First-principles data

4H-SiC, fluorine at an interstitial site complexed with a substitutional vanadium impurity at the silicon site, 4H polytype, charge -1, spin 1/2, on the hexagonal site of Si, about Cs symmetry, nucleus: Si with 4 C at 1.85 to 1.90 Å, 3.1 Å from the atom with the most spin, mean of 2 alike / PBEsol on HSE06 geometries (remark: a mean over unlike nuclei or directions; the isotropic part lacks core polarization) / ²⁹Si isotropic hyperfine coupling constant -30.9 MHz / b(²⁹Si) (A∥ = a + 2b) -1.67 MHz